Q: What does DFT (LDA) give for AlB₂N₃ (No. 38) (remark: doubtful)?
A: The hole eff. mass (directional harmonic avg.) is 1.060 m0.

Q: What does DFT (LDA) give for LaY5O9 (Cm) (-0.8% biaxial strain in the (001) plane) (remark: doubtful)?
A: The hole eff. mass (directional harmonic avg.) is 3.203 m0.